Relaxed structures from a DFT study of these cases:
- C on O's site with added H near the interface of amorphous SiO2 on amorphous InGaZnO4
- C on O's site near the interface of amorphous SiO2 on amorphous InGaZnO4

They can include metastable forms and reference structures, such as a clean host or a free molecule. Learned potentials proposed many of the starting structures, and made any amorphous part.

A periodic cell (CGa20In20O149Si35Zn20, charge +4), relaxed in r2SCAN:
245
Lattice="11 0 0 0 11 0 0 0 26.3236" pbc="T T T"
O 4.946 10.087 0.044
O 4.556 2.711 0.133
O 7.011 1.518 0.198
Si 9.597 10.141 0.199
In 4.752 4.943 0.319
O 1.707 7.333 0.522
Zn 0.336 5.794 0.647
O 10.154 0.569 0.74
Zn 8.917 2.061 0.718
O 8.044 9.828 0.702
O 2.15 10.275 0.76
Ga 6.502 10.859 0.822
O 9.334 6.074 0.924
O 10.515 8.985 0.895
O 2.212 2.491 0.994
C 6.294 6.619 1.594
In 1.092 0.847 1.719
O 6.276 7.739 1.78
In 9.162 7.777 1.935
Ga 1.221 8.727 1.856
O 8.794 3.195 2.251
O 0.717 4.772 2.301
O 4.08 5.161 2.327
Zn 2.373 3.797 2.468
O 6.031 10.978 2.58
O 2.941 8.452 2.741
O 5.942 3.037 2.953
Ga 10.386 3.622 2.993
Zn 4.601 9.513 2.965
O 0.042 7.51 3.071
O 0.732 10.192 3.103
O 3.403 0.041 3.184
O 0.219 1.989 3.237
Zn 3.159 6.674 3.177
In 4.693 1.552 3.582
Zn 7.678 2.45 3.627
O 8.353 8.673 3.555
Ga 5.424 4.637 3.679
O 3.037 2.821 3.883
Zn 7.288 10.248 3.948
O 6.795 5.829 3.977
Zn 0.533 5.878 4.171
Ga 2.211 10.14 4.23
O 8.358 0.772 4.447
O 5.703 9.082 4.542
O 10.143 4.506 4.617
In 10.569 0.679 4.741
O 2.385 6.027 4.756
In 9.992 8.289 4.83
Zn 6.854 7.557 4.979
O 1.715 0.571 5.417
O 4.753 4.554 5.389
O 7.261 3.146 5.525
Ga 2.662 2.159 5.57
In 8.182 5.043 5.554
O 2.739 8.996 5.574
O 4.492 1.671 5.77
O 8.584 7.067 5.807
O 10.734 9.887 5.806
O 0.203 6.968 6.022
Ga 3.171 5.037 6.208
Zn 4.722 8.989 6.241
O 10.182 1.889 6.402
O 1.855 3.656 6.413
Zn 10.837 3.717 6.492
Ga 1.879 7.595 6.465
In 8.087 1.417 6.579
Ga 5.631 3.49 6.703
O 6.175 7.873 7.037
O 8.127 10.401 7.13
O 9.431 4.861 7.318
O 3.069 6.482 7.314
In 1.939 10.503 7.312
O 6.678 4.908 7.53
Ga 10.039 6.667 7.534
O 6.18 1.8 7.635
Ga 4.535 0.942 7.675
Zn 10.011 9.875 7.655
O 4.153 10.143 7.652
O 2.732 1.451 7.751
O 4.068 3.924 7.853
Ga 7.491 8.852 7.917
O 1.502 8.608 8.044
O 9.216 8.161 8.257
Ga 2.37 3.138 8.412
O 0.301 0.009 8.543
O 8.527 2.285 8.531
Zn 5.676 6.585 8.461
Zn 10.384 1.695 8.623
Ga 7.931 4.08 8.68
O 0.409 6.154 8.729
O 0.521 3.304 8.786
In 2.267 7.035 9.368
Ga 6.669 1.547 9.515
O 4.302 7.682 9.486
O 6.841 9.257 9.593
O 4.892 0.786 9.657
Ga 10.745 4.744 9.699
O 6.562 3.385 9.907
Zn 4.767 4.12 9.858
O 8.918 5.014 9.931
In 4.736 9.646 9.885
Zn 0.84 9.755 10.149
O 3.055 3.035 10.179
O 6.257 6.183 10.401
O 3.446 5.566 10.519
O 2.777 10.202 10.738
O 7.568 0.762 10.873
O 10.224 10.499 10.888
O 1.33 8.06 11.043
In 8.304 9.727 11.027
In 3.071 1.195 11.094
O 0.49 5.052 11.344
Ga 7.891 5.914 11.252
Ga 4.725 6.758 11.318
O 9.715 2.599 11.431
Zn 2.299 4.294 11.495
O 8.917 7.379 11.678
In 7.699 2.657 11.925
Ga 10.525 1.008 11.958
O 1.223 1.729 12.013
O 4.739 8.577 11.987
O 5.618 2.516 12.287
In 0.102 6.981 12.374
O 7.547 4.68 12.571
Zn 10.518 3.928 12.651
In 2.662 8.98 12.755
O 7.567 9.545 12.943
O 4.517 5.768 13.021
O 3.535 1.139 13.124
O 2.152 6.917 13.342
O 2.413 4.21 13.417
O 9.862 0.117 13.479
Si 5.062 1.57 13.526
Ga 5.722 9.233 13.535
O 5.882 0.174 13.647
Zn 8.489 7.932 13.598
O 10.227 5.579 13.697
O 10.385 8.461 13.712
O 1.326 10.248 13.695
In 5.897 4.275 13.888
Si 3.067 5.666 13.855
Zn 7.848 0.217 14.023
In 1.858 2.126 14.07
O 8.162 2.156 14.058
O 10.795 2.739 14.145
Si 10.817 9.955 14.167
O 6.538 7.694 14.281
O 4.018 9.234 14.47
O 5.08 2.582 14.752
Si 9.418 2.627 15.014
Si 9.715 5.541 15.239
O 3.378 5.657 15.433
O 8.582 6.728 15.385
O 6.329 5.297 15.54
O 9.05 4.107 15.559
Si 6.918 6.754 15.564
O 10.436 10.107 15.748
O 2.015 2.095 16.049
Si 3.979 9.705 16.048
O 9.696 1.63 16.249
O 10.937 5.795 16.245
O 5.378 10.505 16.22
O 7.909 10.808 16.293
O 2.72 10.606 16.461
Si 9.513 0.076 16.65
Si 3.535 5.072 16.945
O 6.51 7.487 16.932
O 4.375 3.72 16.965
O 4.048 8.449 17.048
Si 6.514 0.154 17.137
Si 2.425 1.051 17.183
O 6.286 1.742 17.294
O 2.047 4.845 17.555
Si 0.572 5.489 17.689
Si 5.124 7.487 17.775
Si 4.971 2.534 17.854
O 4.367 6.08 17.905
O 3.772 1.454 18.023
O 9.83 10.835 18.202
O 1.234 0.91 18.279
O 0.706 6.917 18.434
O 10.606 4.53 18.579
O 6.568 10.463 18.596
Si 10.875 0.699 19.11
O 5.637 8.023 19.218
O 5.481 3.193 19.265
O 10.071 2.073 19.445
O 2.747 8.071 19.696
Si 5.938 9.526 19.737
Si 10.417 3.581 19.865
Si 1.327 7.3 19.852
O 4.486 10.028 20.286
O 3.26 3.908 20.413
Si 4.858 3.939 20.528
O 0.205 10.938 20.496
O 0.325 8.297 20.633
O 0.774 3.467 20.732
O 5.262 5.509 20.747
O 1.587 5.98 20.761
O 9.302 4.218 20.908
Si 3.464 8.927 20.869
O 6.898 9.463 21.032
Si 1.945 4.459 21.133
Si 0.71 9.691 21.368
O 2.306 9.706 21.684
O 4.241 7.842 21.848
O 5.32 3.204 21.895
Si 5.127 6.499 21.995
O 6.346 0.808 22.07
O 6.621 6.952 22.444
Si 6.945 10.343 22.381
Si 9.05 3.965 22.474
Si 6.362 2.285 22.673
O 7.837 2.944 22.705
O 8.509 10.55 22.733
O 2.175 4.43 22.756
O 0.004 9.688 22.816
O 10.397 3.478 23.213
O 8.986 7.997 23.242
O 4.488 5.698 23.31
O 8.577 5.35 23.366
Si 7.879 6.859 23.423
Si 9.54 9.531 23.409
O 6.191 9.696 23.668
Si 3.021 5.21 23.842
O 5.867 2.197 24.223
O 2.296 6.562 24.389
Si 10.903 3.526 24.759
In 5.605 8.328 24.946
O 1.24 2.629 24.996
O 7.271 6.911 24.968
O 9.655 9.952 24.956
O 3.099 9.032 25.075
O 3.222 4.2 25.178
O 3.161 0.921 25.327
O 0.005 5.071 25.252
O 9.492 3.125 25.573
Si 2.746 7.505 25.603
Si 6.037 2.586 25.75
In 8.557 5.057 25.663
Si 2.753 2.511 25.752
O 6.612 4.133 25.97
O 4.309 6.991 26.013
Si 3.321 10.435 25.96

A periodic cell (CGa20In20O149Si35Zn20, charge +2), relaxed in r2SCAN:
245
Lattice="11 0 0 0 11 0 0 0 26.3236" pbc="T T T"
O 4.815 10.202 0.12
O 6.867 1.727 0.232
Si 9.387 10.01 0.175
O 7.713 9.867 0.287
O 4.766 3.449 0.452
Zn 0.558 5.65 0.521
O 1.737 7.33 0.577
O 9.897 0.467 0.725
Zn 8.807 2.103 0.68
O 2.002 2.419 0.708
O 2.022 10.289 0.746
Ga 6.366 0.07 0.797
In 5.452 5.452 0.775
O 9.668 5.875 0.905
O 10.185 8.907 1.074
In 0.883 0.801 1.612
C 6.696 7.145 1.66
O 5.983 8.122 1.909
Ga 1.027 8.625 1.894
In 8.927 7.438 1.997
Zn 2.707 3.722 2.08
O 8.912 3.192 2.249
O 0.965 4.7 2.267
O 4.146 5.266 2.537
O 6.21 0.118 2.6
Ga 10.546 3.637 2.911
O 2.769 8.482 2.853
Zn 4.73 9.384 2.905
O 6.054 3.077 3.103
O 10.986 7.411 3.092
O 0.692 10.18 3.114
O 0.261 1.955 3.209
Zn 3.175 6.721 3.249
O 3.614 10.919 3.207
In 4.826 1.51 3.583
Zn 7.8 2.462 3.638
O 3.12 2.744 3.646
O 8.401 8.665 3.682
Ga 5.473 4.678 3.774
Zn 7.375 10.251 3.927
Zn 0.649 5.844 4.13
O 6.883 5.831 4.09
Ga 2.297 10.038 4.105
O 8.444 0.781 4.476
O 10.244 4.491 4.574
O 5.761 9.112 4.576
In 10.643 0.641 4.727
In 10.079 8.291 4.829
O 2.425 6.113 4.895
Zn 6.974 7.611 4.988
O 1.793 0.563 5.326
Ga 2.674 2.186 5.327
O 4.77 4.529 5.457
In 8.27 5.032 5.545
O 7.333 3.142 5.596
O 2.758 9.021 5.618
O 4.458 1.717 5.79
O 8.683 7.05 5.905
O 10.801 9.883 5.87
O 0.251 6.981 6.058
Zn 4.773 9.021 6.223
O 1.912 3.582 6.34
Ga 3.198 5.006 6.272
O 10.253 1.868 6.405
Zn 10.889 3.706 6.438
Ga 1.951 7.556 6.467
In 8.142 1.394 6.575
Ga 5.671 3.458 6.723
O 6.204 7.855 7.051
O 8.145 10.395 7.175
In 1.925 10.485 7.218
O 9.478 4.822 7.331
O 3.097 6.432 7.402
Ga 10.034 6.683 7.505
O 6.195 1.754 7.634
O 6.677 4.885 7.593
Ga 4.52 0.939 7.661
Zn 10.016 9.853 7.682
O 4.221 10.128 7.663
O 2.725 1.332 7.931
O 4.079 3.864 7.891
Ga 7.509 8.83 7.93
O 1.581 8.608 8.081
O 9.226 8.156 8.333
Ga 2.405 3.063 8.415
Zn 10.444 1.692 8.55
O 8.561 2.254 8.531
Zn 5.69 6.56 8.457
O 0.321 10.987 8.539
Ga 7.966 4.048 8.675
O 0.399 6.185 8.744
O 0.569 3.308 8.761
In 2.29 7.011 9.381
Ga 6.705 1.496 9.499
O 4.336 7.658 9.52
O 6.847 9.229 9.607
O 4.927 0.768 9.691
Ga 10.774 4.743 9.665
In 4.743 9.635 9.845
O 6.599 3.335 9.924
Zn 4.797 4.09 9.862
O 8.943 4.962 9.954
Zn 0.893 9.711 10.072
O 3.077 3.026 10.211
O 6.278 6.149 10.42
O 3.477 5.552 10.543
O 2.807 10.163 10.773
O 7.609 0.727 10.874
O 10.271 10.407 10.903
In 8.336 9.672 11
In 3.105 1.165 11.061
O 1.356 8.038 11.06
O 0.513 5.026 11.328
Ga 7.914 5.886 11.25
Ga 4.75 6.749 11.323
O 9.737 2.548 11.43
Zn 2.327 4.288 11.504
O 8.928 7.361 11.679
Ga 10.545 0.946 11.918
In 7.716 2.65 11.887
O 1.24 1.667 12
O 4.754 8.55 12.023
O 5.653 2.515 12.321
In 0.118 6.961 12.36
Zn 10.537 3.89 12.613
O 7.571 4.661 12.582
In 2.676 8.97 12.755
O 7.575 9.522 12.922
O 4.542 5.756 13.048
O 3.563 1.133 13.11
O 2.432 4.202 13.432
O 2.166 6.903 13.361
O 9.887 0.096 13.477
Si 5.082 1.56 13.542
Ga 5.732 9.222 13.544
O 10.201 5.55 13.643
Zn 8.497 7.918 13.595
O 5.9 0.16 13.661
O 10.395 8.431 13.72
O 1.342 10.212 13.749
Zn 7.871 0.212 13.939
In 5.922 4.257 13.897
Si 3.088 5.657 13.873
In 1.87 2.1 14.03
O 8.182 2.138 14.042
O 10.818 2.736 14.14
Si 10.821 9.926 14.181
O 6.566 7.717 14.339
O 4.038 9.234 14.504
O 5.1 2.565 14.777
Si 9.438 2.604 14.994
Si 9.725 5.511 15.193
O 8.604 6.7 15.389
O 9.062 4.084 15.545
O 6.338 5.297 15.55
O 3.397 5.668 15.455
Si 6.944 6.746 15.597
O 10.389 10.071 15.754
O 2.075 2.087 16
O 10.993 5.768 16.142
Si 4.004 9.715 16.076
O 9.71 1.604 16.229
O 5.364 10.575 16.251
O 7.888 10.814 16.379
O 2.713 10.579 16.491
Si 9.497 0.062 16.666
O 4.363 3.738 17.007
Si 3.551 5.109 16.977
O 6.574 7.46 16.989
O 4.131 8.477 17.093
Si 6.496 0.184 17.203
Si 2.433 1.053 17.155
O 6.285 1.777 17.37
O 2.051 4.924 17.579
Si 0.565 5.553 17.627
Si 5.189 7.504 17.835
Si 4.945 2.548 17.902
O 4.406 6.105 17.934
O 3.76 1.448 18.024
O 1.214 0.979 18.218
O 9.851 10.848 18.216
O 0.647 7.032 18.284
O 10.559 4.627 18.507
O 6.494 10.494 18.666
Si 10.873 0.788 19.073
O 10.031 2.153 19.332
O 5.374 3.179 19.343
O 5.695 8.04 19.283
Si 1.202 7.423 19.732
O 2.68 8.09 19.655
Si 10.335 3.664 19.785
Si 5.918 9.553 19.839
O 3.146 4.172 20.333
O 0.215 8.486 20.441
O 4.438 9.963 20.377
O 0.26 0.116 20.487
Si 4.718 3.946 20.582
O 0.683 3.56 20.662
O 1.301 6.098 20.651
O 9.156 4.261 20.77
O 5.337 5.427 20.865
Si 3.394 8.849 20.901
Si 1.796 4.627 21.065
O 6.875 9.617 21.138
Si 0.653 9.789 21.304
O 2.227 9.65 21.688
O 4.096 7.691 21.831
O 4.917 3.066 21.927
Si 5.055 6.417 22.106
Si 8.834 4.028 22.333
O 6.193 0.861 22.355
O 7.491 3.178 22.536
O 6.505 6.964 22.565
Si 6.831 10.399 22.565
O 1.984 4.638 22.668
O 10.885 9.802 22.71
Si 6.092 2.395 22.791
O 10.133 3.37 23.024
O 8.925 8.057 23.03
O 8.381 10.636 23
O 8.588 5.433 23.254
O 4.419 5.522 23.337
Si 7.86 6.919 23.399
Si 9.485 9.546 23.41
O 6.042 9.6 23.719
Si 2.966 4.999 23.872
O 5.695 2.498 24.36
Si 10.673 3.3 24.552
O 0.85 2.196 24.696
O 2.399 6.288 24.701
O 3.008 3.663 24.817
O 7.505 7.025 25.006
O 9.776 9.681 24.987
O 0.044 4.782 25.131
O 2.966 9.004 25.097
O 3.088 0.863 25.22
Si 2.31 2.312 25.416
O 9.319 2.984 25.41
In 5.983 8.516 25.379
In 8.795 5.112 25.58
Si 2.861 7.474 25.691
Si 6.014 2.97 25.861
O 6.911 4.343 25.883
Si 3.2 10.399 25.943
O 4.451 7.166 26.07

A periodic cell (CGa20In20O149Si35Zn20, charge +6), relaxed in r2SCAN:
245
Lattice="11 0 0 0 11 0 0 0 26.3236" pbc="T T T"
O 4.583 10.077 0.041
In 5.544 5.555 0.213
Si 9.051 9.79 0.22
O 6.582 1.625 0.322
O 4.597 3.62 0.409
O 2.127 2.164 0.485
Zn 0.452 5.578 0.456
O 1.565 7.297 0.564
O 1.947 10.155 0.598
Ga 6.284 10.875 0.558
Zn 8.667 1.966 0.723
O 9.519 5.835 0.901
O 9.949 8.713 1.043
O 8.883 0.108 1.187
Zn 2.726 3.589 1.65
Ga 0.915 8.56 1.847
In 1.668 0.733 1.94
O 6.675 6.639 1.892
O 1.024 4.539 2.047
Zn 4.287 9.571 2.033
O 8.989 3.13 2.217
In 8.957 7.212 2.26
O 6.093 10.445 2.319
O 5.083 5.271 2.54
O 2.867 8.481 2.707
C 5.798 6.343 2.788
Ga 10.664 3.485 2.857
Zn 8.062 10.593 2.954
O 3.427 0.087 3.089
O 0.035 7.336 3.104
O 0.759 10.073 3.064
O 0.484 1.857 3.206
O 5.987 2.357 3.233
O 3.19 2.985 3.484
O 8.483 8.855 3.524
Zn 7.862 2.573 3.64
Ga 4.87 3.681 3.75
O 5.536 7.077 3.783
Zn 0.826 5.701 3.945
Zn 3.495 7.219 3.974
In 5.311 0.547 4.076
Ga 2.334 9.914 4.128
O 8.544 0.825 4.358
O 10.419 4.38 4.492
O 8.378 6.7 4.601
In 10.697 0.577 4.702
O 2.572 5.798 4.696
Zn 6.994 8.239 4.785
In 10.036 8.152 4.862
O 5.811 9.765 4.965
Ga 2.728 2.107 5.139
O 1.879 0.433 5.319
O 4.951 4.48 5.388
O 2.941 8.688 5.411
O 7.455 3.197 5.515
O 4.418 1.579 5.712
In 8.417 5.005 5.67
O 10.84 9.782 5.756
O 0.269 6.862 6.013
O 2.036 3.468 6.245
Ga 3.297 4.931 6.24
Zn 0.043 3.635 6.343
O 10.33 1.815 6.372
Zn 4.823 8.968 6.407
In 8.216 1.405 6.519
Ga 1.916 7.549 6.515
Ga 5.806 3.565 6.802
O 6.376 7.866 6.948
O 9.696 4.852 7.276
O 3.068 6.389 7.321
O 8.284 10.495 7.31
In 2.003 10.558 7.353
O 6.245 1.818 7.52
O 6.901 4.949 7.54
Zn 10.144 9.832 7.616
Ga 4.582 0.948 7.678
Ga 10.355 6.572 7.667
O 9.258 8.03 7.692
O 4.124 10.148 7.681
O 4.17 3.931 7.849
Ga 7.583 8.911 7.904
O 2.81 1.378 8.013
O 1.557 8.605 7.998
Ga 2.505 3.105 8.443
O 8.621 2.29 8.485
Zn 5.875 6.684 8.533
Zn 10.495 1.693 8.576
O 0.355 10.975 8.563
O 0.65 3.308 8.753
Ga 8.046 4.059 8.76
O 0.58 6.142 8.915
In 2.426 7.092 9.425
O 4.433 7.738 9.401
Ga 6.818 1.515 9.455
O 5.078 0.749 9.604
O 6.984 9.142 9.617
Ga 10.883 4.657 9.8
O 6.654 3.355 9.877
O 9.051 5.07 9.91
Zn 4.886 4.144 9.982
In 4.849 9.661 9.965
O 3.177 3.094 10.23
Zn 0.94 9.826 10.261
O 6.331 6.155 10.443
O 3.566 5.629 10.587
O 2.887 10.241 10.795
O 7.668 0.747 10.857
O 10.294 10.528 10.912
In 3.132 1.243 11.129
O 1.424 8.097 11.077
In 8.387 9.726 11.111
Ga 7.992 5.919 11.29
O 9.75 2.645 11.421
O 0.59 5.034 11.43
Ga 4.841 6.742 11.45
Zn 2.421 4.341 11.573
O 8.976 7.416 11.681
Ga 10.564 1.051 11.981
O 1.267 1.761 12.019
In 7.722 2.618 11.956
O 4.813 8.569 12.02
O 5.636 2.499 12.262
In 0.188 7 12.418
O 7.587 4.664 12.566
Zn 10.536 3.948 12.696
In 2.708 9.014 12.841
O 7.612 9.542 13.005
O 4.6 5.768 13.114
O 3.565 1.171 13.168
O 2.225 6.927 13.372
O 9.879 0.139 13.48
Si 5.104 1.588 13.54
O 2.485 4.226 13.488
O 5.913 0.181 13.646
Ga 5.763 9.248 13.611
O 10.168 5.623 13.661
Zn 8.539 7.932 13.662
O 10.433 8.484 13.722
O 1.343 10.287 13.747
Si 3.132 5.681 13.936
In 6.014 4.293 13.993
Zn 7.864 0.215 14.101
In 1.881 2.137 14.106
O 8.174 2.154 14.066
O 10.806 2.74 14.159
Si 10.825 9.986 14.202
O 6.572 7.729 14.378
O 4.048 9.248 14.524
O 5.18 2.594 14.77
Si 9.427 2.631 15.031
Si 9.716 5.55 15.227
O 8.617 6.756 15.444
O 9.032 4.121 15.529
O 3.413 5.711 15.512
O 6.365 5.341 15.639
Si 6.953 6.8 15.672
O 10.36 10.12 15.764
O 1.998 2.091 16.08
O 0.007 5.741 16.146
Si 3.983 9.733 16.111
O 5.344 10.6 16.249
O 9.68 1.638 16.268
O 7.857 10.848 16.405
O 2.686 10.591 16.506
Si 9.473 0.093 16.709
O 4.338 3.737 17.029
Si 3.54 5.12 17.029
O 6.558 7.521 17.049
O 4.106 8.489 17.117
Si 6.452 0.202 17.242
Si 2.386 1.043 17.22
O 6.248 1.792 17.43
O 2.038 4.941 17.621
Si 0.549 5.564 17.649
Si 4.899 2.554 17.95
Si 5.156 7.519 17.876
O 4.402 6.107 17.983
O 3.724 1.446 18.067
O 1.193 0.932 18.313
O 0.604 7.062 18.262
O 9.809 10.866 18.257
O 10.537 4.652 18.543
O 6.388 10.492 18.694
Si 10.825 0.791 19.141
O 5.604 8.043 19.347
O 10.001 2.174 19.365
O 5.287 3.193 19.406
Si 1.1 7.471 19.723
O 2.588 8.121 19.705
Si 10.278 3.688 19.811
Si 5.812 9.56 19.874
O 3.049 4.27 20.342
O 0.087 8.522 20.412
O 4.348 9.958 20.485
O 0.134 0.138 20.593
Si 4.602 3.979 20.608
O 1.159 6.156 20.663
O 0.586 3.611 20.759
O 9.058 4.272 20.784
O 5.274 5.431 20.955
Si 3.268 8.861 20.975
Si 1.694 4.71 21.074
O 6.798 9.628 21.162
Si 0.498 9.771 21.353
O 2.071 9.617 21.778
O 3.964 7.679 21.919
O 4.719 3.115 21.992
Si 4.957 6.435 22.158
O 6.12 0.94 22.277
Si 8.7 4.011 22.32
Si 6.66 10.452 22.542
O 7.299 3.281 22.563
O 1.925 4.782 22.684
O 6.397 7.04 22.66
O 10.661 9.678 22.739
Si 5.935 2.435 22.783
O 9.94 3.271 23.036
O 8.161 10.585 23.152
O 8.499 5.399 23.347
O 4.394 5.54 23.47
Si 7.69 6.813 23.565
O 8.707 8.048 23.592
Si 9.329 9.581 23.581
O 5.672 9.799 23.66
Si 2.955 4.852 23.876
O 5.572 2.463 24.387
Si 10.536 3.098 24.52
O 0.723 2.017 24.576
O 2.974 3.382 24.591
O 2.932 0.603 24.881
O 2.442 5.922 25.028
O 2.837 8.749 24.955
O 7.049 6.707 25.125
In 5.809 8.476 25.098
O 9.724 10.002 25.114
Si 2.226 2.062 25.159
O 10.902 4.58 25.154
O 9.232 2.728 25.438
In 8.783 4.882 25.597
Si 3.012 10.208 25.686
Si 2.753 7.32 25.759
Si 5.828 2.871 25.905
O 6.909 4.121 26.021
O 4.375 7.229 26.257
O 7.389 9.458 26.305

A periodic cell (CGa20In20O149Si35Zn20, charge +6), relaxed in r2SCAN:
245
Lattice="11 0 0 0 11 0 0 0 26.3236" pbc="T T T"
O 4.564 10.265 0.125
O 5.061 7.42 0.172
O 7.366 9.438 0.208
Si 9.031 9.719 0.243
O 4.796 2.681 0.382
O 1.163 7.515 0.393
Zn 8.806 1.886 0.55
Zn 0.149 5.663 0.627
Ga 6.229 10.958 0.596
O 2.069 10.471 0.748
O 2.056 2.514 0.751
O 9.161 0.079 1.13
O 9.793 8.591 1.139
O 9.27 5.69 1.184
In 5.598 4.395 1.357
C 5.579 7.327 1.356
O 6.53 6.463 1.579
Zn 3.728 9.355 1.788
Zn 2.366 3.903 2.049
Ga 0.512 8.542 2.06
In 1.779 0.979 2.198
O 8.77 2.991 2.152
O 0.65 4.723 2.287
O 5.137 8.023 2.321
O 6.404 0.186 2.399
In 8.637 7.16 2.387
O 3.918 5.009 2.48
O 2.356 8.244 2.747
Ga 10.343 3.481 2.9
Zn 8.256 10.66 2.865
O 6.015 3.258 3.014
O 0.62 10.146 3.105
O 3.404 10.78 3.127
O 0.215 1.878 3.204
Zn 3.157 6.588 3.272
O 10.685 7.326 3.278
Zn 7.635 2.44 3.603
O 2.818 2.681 3.608
O 8.263 8.885 3.576
Ga 4.485 3.476 3.933
In 5.211 0.263 4.063
Ga 2.166 9.736 4.128
Zn 0.458 5.712 4.181
O 8.458 0.814 4.418
O 10.074 4.306 4.585
In 10.629 0.55 4.719
O 8.043 6.677 4.656
Zn 6.798 8.19 4.802
O 2.287 6.004 4.885
In 9.73 8.143 5.034
O 5.543 9.527 5.045
O 1.803 0.365 5.29
O 4.59 1.86 5.278
O 4.756 4.546 5.402
Ga 2.672 1.982 5.453
O 7.254 3.053 5.567
O 2.717 8.817 5.616
In 8.162 4.917 5.673
O 10.722 9.737 5.783
O 0.021 6.758 6.041
O 1.895 3.507 6.328
Ga 3.192 4.954 6.32
O 10.248 1.724 6.442
Zn 10.858 3.564 6.382
Ga 1.78 7.377 6.383
In 8.117 1.301 6.534
Zn 4.598 8.709 6.538
Ga 5.643 3.415 6.725
O 6.264 7.8 7.081
In 1.959 10.312 7.233
O 9.468 4.751 7.301
O 3.102 6.46 7.34
O 8.261 10.397 7.355
O 2.86 1.364 7.527
O 6.732 4.836 7.518
O 6.081 1.65 7.561
Ga 10.229 6.437 7.744
O 9.159 7.931 7.733
Zn 10.144 9.703 7.686
O 4.065 3.849 7.845
O 4.052 9.994 7.864
Ga 4.535 0.753 7.997
O 1.347 8.402 7.951
Ga 7.501 8.849 7.983
Ga 2.395 2.973 8.382
O 8.506 2.188 8.501
Zn 5.796 6.538 8.54
O 0.433 10.879 8.544
Zn 10.399 1.519 8.566
Ga 7.976 4.015 8.707
O 0.559 3.105 8.799
O 0.546 5.88 8.844
In 2.328 6.978 9.376
Ga 6.816 1.489 9.495
O 4.367 7.616 9.542
O 6.961 9.172 9.7
O 5.033 0.679 9.799
O 6.59 3.318 9.867
Zn 4.79 4.02 9.9
Ga 10.813 4.463 9.853
O 9.002 4.994 9.896
O 3.104 2.894 10.143
In 4.837 9.539 10.102
Zn 0.94 9.781 10.265
O 6.347 6.134 10.422
O 3.53 5.463 10.547
O 7.668 0.757 10.913
O 2.876 10.174 10.912
O 10.31 10.603 10.863
O 1.373 8.025 10.987
In 8.419 9.76 11.143
In 3.161 1.17 11.276
Ga 7.988 5.895 11.267
O 9.78 2.671 11.423
O 0.585 4.976 11.422
Ga 4.801 6.668 11.363
Zn 2.383 4.194 11.542
O 9 7.379 11.657
Ga 10.614 1.084 11.993
In 7.74 2.618 11.99
O 1.314 1.799 12.09
O 4.847 8.51 12.062
O 5.64 2.478 12.28
In 0.199 6.968 12.366
O 7.621 4.655 12.577
Zn 10.54 3.956 12.745
In 2.769 8.978 12.895
O 7.685 9.54 13.044
O 4.628 5.74 13.055
O 3.604 1.167 13.296
O 2.258 6.913 13.312
O 9.932 0.138 13.462
O 2.519 4.215 13.477
Si 5.167 1.575 13.585
Zn 8.595 7.891 13.632
Ga 5.84 9.21 13.609
O 5.973 0.164 13.65
O 10.227 5.632 13.688
O 10.478 8.48 13.663
O 1.396 10.266 13.729
Si 3.172 5.677 13.884
In 6.034 4.317 13.993
O 8.249 2.171 14.109
Zn 7.919 0.224 14.151
In 1.924 2.179 14.189
O 10.86 2.743 14.181
Si 10.874 9.971 14.167
O 6.637 7.651 14.307
O 4.15 9.227 14.55
O 5.311 2.582 14.803
Si 9.5 2.644 15.081
Si 9.811 5.585 15.265
O 3.498 5.769 15.449
O 8.69 6.773 15.455
O 9.168 4.143 15.603
Si 7.028 6.793 15.646
O 6.456 5.326 15.65
O 10.434 10.094 15.732
Si 4.102 9.761 16.118
O 2.024 2.151 16.164
O 0.105 5.883 16.153
O 9.792 1.625 16.287
O 5.476 10.601 16.272
O 2.832 10.677 16.435
O 7.968 10.864 16.404
Si 9.589 0.073 16.706
O 4.394 3.772 16.908
Si 3.65 5.183 16.968
O 6.625 7.594 16.972
Si 2.526 1.077 17.236
O 4.167 8.541 17.161
Si 6.574 0.239 17.254
O 6.367 1.835 17.401
O 2.163 5.063 17.589
Si 0.663 5.644 17.647
Si 5.025 2.649 17.868
O 4.548 6.132 17.927
Si 5.26 7.566 17.852
O 3.867 1.526 18.052
O 9.973 10.797 18.235
O 1.402 0.798 18.358
O 10.699 4.617 18.439
O 0.648 7.08 18.396
O 6.568 10.544 18.713
Si 10.995 0.72 19.116
O 10.225 2.129 19.228
O 5.434 3.436 19.236
O 5.755 8.073 19.309
Si 10.505 3.63 19.692
O 2.675 8.109 19.76
Si 1.179 7.474 19.852
Si 5.963 9.584 19.859
O 3.253 4.524 20.349
O 4.475 10.005 20.378
Si 4.81 4.164 20.509
O 0.246 0.152 20.608
O 0.832 3.588 20.626
O 9.254 4.137 20.609
O 0.223 8.549 20.591
O 1.225 6.171 20.814
Si 3.422 8.923 20.942
O 5.538 5.57 20.964
Si 1.85 4.721 21.098
O 6.899 9.563 21.184
Si 0.692 9.852 21.432
O 4.952 3.157 21.764
O 2.278 9.72 21.778
O 4.156 7.797 21.905
O 6.239 0.897 22.119
Si 8.887 4.005 22.152
Si 5.124 6.541 22.172
O 7.545 3.174 22.434
Si 6.862 10.476 22.522
Si 6.119 2.424 22.565
O 2.062 4.643 22.721
O 8.633 5.484 22.825
O 6.5 7.157 22.849
O 10.973 9.879 22.893
O 10.14 3.441 23.011
O 8.99 8.154 23.005
O 8.408 10.71 22.997
Si 8.061 6.886 23.269
O 4.473 5.646 23.404
Si 9.504 9.638 23.457
O 6.023 9.864 23.787
Si 3.036 5.09 23.89
O 5.625 2.485 24.108
Si 10.616 3.465 24.545
O 0.893 2.514 24.742
O 2.41 6.446 24.663
O 7.844 6.842 24.92
O 3.086 3.895 24.999
In 6.288 8.306 24.981
O 2.703 9.137 25.011
O 2.987 1.018 25.064
O 9.633 9.717 25.09
O 10.772 5.006 25.154
O 9.324 3 25.445
Si 2.068 7.747 25.436
Si 2.344 2.496 25.456
Si 5.997 2.622 25.633
In 8.567 5.021 25.71
Si 3.064 10.593 25.799
O 6.739 4.087 25.958
O 6.988 1.377 26.078
